Simulation summary

reaction CO* → C* + O* on Mo/Si-terminated tetragonal MoSi2(110) | RPBE//rev-vdW-DF2 (remark: not checked against measurements) | reaction energy for separately adsorbed reactants and products: 0.07 eV
non-crystalline InGaZnO4 formed by cooling at 270 kelvin per picosecond, O atom (of a hydroxyl; neighbours Ga at 1.87 Å (which has 4 O), Zn at 2.09 Å (5 O), Ga at 2.29 Å (5 O); H at 0.980 Å; 0.98 Å from the defect) at interstitial H (charge -1; as a hydroxyl; nearest metals Ga at 2.3 Å, Ga at 2.3 Å, Zn at 2.4 Å, Zn at 2.5 Å and In at 3.2 Å) | r2SCAN meta-GGA (remark: not checked against measurements; a learned potential made the glass; metals trap two of the electrons, and in HSE06 such forms are almost never as stable as charge +1; includes a lasting rearrangement of the glass; without the cell's charged background, about 0.2 eV higher per unit of positive charge; with the core hole its sign may differ) | initial-state oxygen 1s core-electron binding energy minus its mean value in the film without defects: 0.81 eV | O 1s binding energy shift without final-state effects, relative to the same atom in the absence of the defect: 1.18 eV
bare Mo(110) surface versus a methylated amorphous SiO2 surface used to model SiOCH, with 2.8 Si-CH3 and 1.4 OH per nm², initial uptake of bis(ethylcyclopentadienyl)ruthenium after the inhibitor butanal (100 Pa; a layer with a one-molecule gap in each cell wherever it stays), partial pressure of the precursor: 10 Pa | transition-state theory on rev-vdW-DF2//r2SCAN+rVV10 (no better than guessing on published processes) (remark: this method missed its lab check on sticking probabilities; first steps on ideal surfaces, not a film's selectivity; one patch of a glass that a learned potential made; the limits are for a further step that takes 1 s or no time; the slab may have a lower form; this approach missed its lab check on selectivity; uptake on Mo(110) may be too high; uptake on SiOCH may be too high) | lower limit of the common logarithm of the Mo(110)-to-SiOCH uptake-rate ratio at 150 °C: -0.7 | upper bound of log_10(r_Mo(110)/r_SiOCH), r = uptake rate, at 150 °C: 2.2
CsCl-type RuAl(110) with 7.9 O/nm² at its interface with another CsCl-type RuAl(110), stacking from bottom to top, close-packed rows parallel | r2SCAN + Landauer transport (remark: this method missed its lab check on sharp joins of pure metals; an idealized interface) | specific resistance, ↑ spin channel only: 4.07 fΩ m² | specific resistance for spin-down electrons: 4.18 fΩ m²
an adlayer of Cp on Si-terminated TiSi(210) (axes b < c < a), 1.95 nm² cell | RPBE//rev-vdW-DF2 (remark: not checked against measurements; the surface itself rearranges) | average formation energy per adsorbate at a coverage of 3.1 nm⁻², relative to gas-phase CH4 and H2: 6.64 eV | average formation energy per adsorbate at a coverage of 3.6 nm⁻², relative to gas-phase CH4 and H2: 6.79 eV | average formation energy per adsorbate at a coverage of 4.1 nm⁻², relative to gas-phase CH4 and H2: 7.01 eV
gaseous WOCl4(AsH3), name: (arsine)tetrachlorooxotungsten | B2GP-PLYP-D3(BJ)//ωB97X-D3(BJ) (remark: not checked against measurements; DFT may falsely share the charge between the ion's pieces) | IE_ad (cation made up of loosely associated fragments): 9.28 eV
freestanding monolayer h-BN with Au substituted at the N site | rev-vdW-DF2 (remark: such values missed their lab check) | transition level ε(2+/+) measured from the VBM: -1.49 eV | vacuum-referenced (+2/+1) charge transition level: -7.46 eV | transition level ε(+/0) measured from the VBM: 0.69 eV | vacuum-referenced (+1/0) charge transition level: -5.28 eV
O-vacancy defect near the interface between Al2O3 and Al0.25Ga0.75N(0001), 1.1 Å into the amorphous Al2O3 from interface 1, the Ga face, (0001), of Al0.25Ga0.75N against Al2O3, total charge +1, reaction: H in the O vacancy → the vacancy + H on a nearby anion | HSE06 hybrid DFT (remark: one path at one site in one model; not checked against measurements) | activation barrier in the forward direction: 2.29 eV
F-modified α-quartz SiO2(0001) with F in place of 0.7 OH per nm², on a surface of 9.7 geminal silanols per nm², reaction OH(surface) + HF(g) → F(surface) + H2O(g), periodic surface cell, 1.44 nm² in area | r2SCAN+rVV10 (remark: not checked against measurements) | avg. reaction energy, zero to current coverage: -0.11 eV
N on O's site in amorphous In-Ga-Zn oxide (In:Ga:Zn = 4:1:1), at an O site originally bonded to Ga at 2.00 Å, Zn at 2.07 Å, In at 2.27 Å, In at 2.30 Å | r2SCAN meta-GGA (remark: a learned potential made the glass; not checked against measurements, and a related check on crystals missed; the RPA puts such levels lower in energy; one site in one model) | transition level ε(+/-) measured down from the CBM: 0.06 eV
Si (Fd-3m) with As on 3.12% of the Si sites (1.5×10²¹ cm⁻³), periodic array of neutral dopants, at the undoped r2SCAN lattice, no spin-orbit coupling | r2SCAN meta-GGA (remark: the same calculation in HSE06 missed its lab check) | calculated change in E_g on adding as many electrons to the undoped host in jellium: -0.016 eV | optical mass of the pristine host at the same free-electron density with compensating jellium: 0.368 m_e | unscreened free-carrier plasma energy of the undoped crystal with as many electrons and a uniform neutralising background: 2.41 eV
acetic acid adsorbed on bare W(110), coverage 0.88 per nm², intact | vdW-DF2 (remark: the same calculation in r2SCAN+rVV10 missed its lab check; at best metastable, as a reacted form is lower in r2SCAN+rVV10) | binding energy to the surface (negative if bound): -1.26 eV
the aqueous cleavage of the Si-O bond of Si(OSiH3)F2-OSiH3 (a cluster model of SiO2) by HCl, 3 further explicit waters, etchant at 1 mol/L, its parts already together, a second alternative to the lowest path found, associative path | LC-ωPBE-D3(BJ)/SMD//B3LYP-D4 (remark: this method missed its lab check) | ΔG‡ at 25 °C (maximum rise in G from the reactants or any prior minimum): 97.4 kJ mol⁻¹
P–Fe pair (neutral atoms, isolated), most stable electronic state found within the spin-unrestricted approach | scalar-relativistic PBE0 (remark: unlike r2SCAN's) | N_α − N_β at R = 1.1 Å: 3 | N_α − N_β at R = 1.6 Å: 5
freestanding ZrO2 membrane with (001) faces and 4 cation layers, derived from the antipolar orthorhombic Pbca polymorph, indices in the a, b, c = 10.1, 5.3, 5.1 Å setting, adsorbate-free | r2SCAN+rVV10 (remark: not checked against measurements; it may have no barrier to the lower form; only metastable) | mean bond distance from surface O to its 2 nearest-neighbor cations: 2.00 Å | average Bader charge on surface O atoms bonded to 2 cations: -1.26 e | mean bond distance from surface O to its 3 nearest-neighbor cations: 2.13 Å | average Bader charge on surface O atoms bonded to 3 cations: -1.33 e | mean bond distance from surface O to its 4 nearest-neighbor cations: 2.24 Å | average Bader charge on surface O atoms bonded to 4 cations: -1.36 e
an adlayer of acac on Si-terminated PtSi(011) (axes b < a < c), 1.58 nm² cell, acac: acetylacetonate | r2SCAN+rVV10//rev-vdW-DF2 (remark: not checked against measurements; lies above a mixture of thinner and denser layers in rev-vdW-DF2) | average formation energy ΔE_form per adsorbed species at 3.2 adsorbates/nm², with gaseous CH4, H2O and H2 as references: 4.13 eV
reaction O2* → 2 O* on Ru(0001) precovered with 1.3 dmbd per nm², 1.59 nm² cell, dmbd: 2,3-dimethylbutadiene | harmonic transition-state theory on r2SCAN+rVV10//rev-vdW-DF2 (remark: the same calculation in rev-vdW-DF2 missed its lab check on clean surfaces' barriers; an adsorbed state may be short-lived) | lg(k_fwd/s⁻¹) at 200 °C: 12.5 | lg(k_fwd/s⁻¹) at 300 °C: 12.6 | lg(k_fwd/s⁻¹) at 400 °C: 12.7
the gas-phase dissociative ionization e⁻ + VO(OH)3 → VO(OH)2⁺ + OH + 2 e⁻ | ωB97M-V//ωB97X-D3(BJ) (remark: not checked against measurements) | 0 K thermochemical threshold energy: 12.82 eV
amorphous Al2O3 with 7.2 OH per nm², reaction PCl3 → PCl2(HO)* + Cl* (in which its P-Cl bond parts, with what it took from the surface in brackets), 1.11 nm² cell | rev-vdW-DF2//r2SCAN+rVV10 (remark: not checked against measurements; a product has no bond to the surface, and might desorb; one patch of a glass that a learned potential made; the slab has a lower form) | reaction energy from the separated reactants to the adsorbed products, with the surface annealed: -1.21 eV
surface obtained by adding 6.1 H atoms per nm² to bare Cu(111), recoil ejection of H from the surface, outermost H atom with 3 H-Cu bonds to the surface, 2.816 eV recoil along the outward surface normal, 0.66 nm² cell, 0 K, single trajectory | r2SCAN molecular dynamics | sphere-integrated magnetic moment on the H after 2.39 fs: 0.00 μ_B | sphere-integrated magnetic moment on the H after 5.28 fs: 0.00 μ_B | sphere-integrated magnetic moment on the H after 9.55 fs: 0.28 μ_B | sphere-integrated magnetic moment on the H after 14.9 fs: 0.34 μ_B
amorphous In-Ga-Zn oxide (In:Ga:Zn = 3:2:1), O atom (bonded to 1 In, 1 Ga and 2 Zn at 2.04 to 2.24 Å), defect-free, quenched sample 2 | r2SCAN with semicore states (remark: such values missed their lab check; a learned potential made the glass) | ¹⁷O C_Q: -1.13 MHz
hydroxylated (010) face of β-phase Ga2O3 with singly coordinated OH at 5.8 nm⁻² and bridging OH at 5.8 nm⁻², band of the Ga-O stretch of OH bonded to Ga (the highest in wavenumber of 3 such; 4 modes per cell), computational cell 1.4 nm² in area | r2SCAN+rVV10 (remark: such values missed their lab check in r2SCAN+rVV10; noisy force constants) | intensity-weighted band centre (harmonic): 658 cm^-1 | ν̃_harm with H replaced by ²H: 646 cm^-1
clean Mo(110), ordered monolayer of the carboxylic acid C13H10O2 (R-COOH → RCOO* + ½ H2, R = biphenyl-4-yl), coverage 3.58 molecules nm⁻², 1 per surface cell | r2SCAN+rVV10 on rev-vdW-DF2 geometries (remark: not checked against measurements) | Φ_bare: 4.76 eV
zinc-blende GaAs in F-43m, N on As's site next to interstitial H, charge +1, atom: As with 4 Ga at 2.38 to 2.49 Å, 3.6 Å from the defect | HSE06 ΔSCF on r2SCAN geometries (remark: such values missed their lab check; one k-point can split like atoms by about 0.3 eV) | As 3d binding energy shift with respect to the pristine bulk: 0.40 eV
Be–Na pair (neutral atoms, isolated), most stable electronic state found, E = 0 for the dissociated atoms | scalar-relativistic PBE0 (remark: not checked against measurements) | pair interaction energy at an interatomic distance of 2 Å: 0.935 eV | pair interaction energy at an interatomic distance of 2.2 Å: 0.258 eV | pair interaction energy at an interatomic distance of 2.4 Å: -0.115 eV | pair interaction energy at an interatomic distance of 2.6 Å: -0.296 eV
third transition state in the aqueous cleavage of the Si-F bond of Si(OH)2F-F by water, 3 further explicit waters, in pure water, associative path; at this point: Si-F breaks and 2 H transfers | ωB97M-V/SMD//B3LYP-D4 | Si–F(leaving group) Wiberg bond index: 0.18 | IAO partial charge of the central Si: 1.98 e | IAO atomic charge on the departing F atom: -0.64 e
amorphous SiBCN containing 8 atomic percent hydrogen (modeled as Si28B24N54C8H10), one He atom, migration bottleneck in a single cell, within a ring of 4 Si, 5 B and 9 N, nearest atom of the unperturbed glass 1.82 Å from the center, He–H the shortest contact at 1.91 Å | r2SCAN+rVV10 (remark: the glass is a bond-switching model) | hop length: 3.6 Å | max. net displacement of a matrix atom in the diffusion jump: 0.0 Å | diffusion barrier of that individual hop from its less stable site, with coarser settings: 0.01 eV | single-hop migration barrier from the deeper site (coarser settings): 0.14 eV
acac adsorbed on Si-terminated CoSi2(111) precovered with 4.0 Si per nm², 1.49 nm² cell, acac: acetylacetonate | RPBE//rev-vdW-DF2 (remark: the same calculation in rev-vdW-DF2 missed its lab check on clean surfaces; the surface itself rearranges; the clean surface's cell may differ in width) | change in adsorption energy relative to the clean surface (positive = weaker binding): -0.45 eV
bare Re(0001), recoil ejection of Re from the surface, kick along the outward normal to the Re atom, which has 9 Re-Re bonds to the surface and is outermost, 0.79 nm² cell at 0 K, one trajectory after a recoil of 11.34 eV | r2SCAN molecular dynamics | vertical rise Δz of Re at 167.72 fs: 3.55 Å | vertical rise Δz of Re at 215.72 fs: 4.03 Å | vertical rise Δz of Re at 275.72 fs: 4.53 Å
gaseous YCl2(SH), name: dichloro(sulfanyl)yttrium | ωB97X-D3(BJ) | vibrational zero-point energy: 0.292 eV | lowest harmonic wavenumber ν̃_min: 45 cm^-1 | maximum harmonic wavenumber ν̃_max: 2719 cm^-1
amorphous HfO2 with 6.7 OH per nm², reaction O-H* + HfCp(NMe2)3 → O-Hf(C5H5)(NMe2)2* + HNMe2 (HfCp(NMe2)3 = (cyclopentadienyl)tris(dimethylamido)hafnium) at a full inhibitor layer of iodoethane (bound by EtI → C2H5* + I*; 1.7 per nm²), 1.19 nm² cell | ωB97M-V//r2SCAN+rVV10 (remark: not checked against measurements; a spectator ligand has slipped on or left its metal; one patch of a glass that a learned potential made) | energy of the adsorbed products relative to the separated reactants: -1.25 eV
[AsO2(H3SiO4)(OH)]⁻ anion in water, tetrahedral, singlet, ligand bound by 1 O, protonated at O ×3; ligand, in any protonation state: silicate | ωB97M-V/SMD//B3LYP-D4 with 12 explicit outer waters | total IAO charge on the outer water molecules: -0.11 e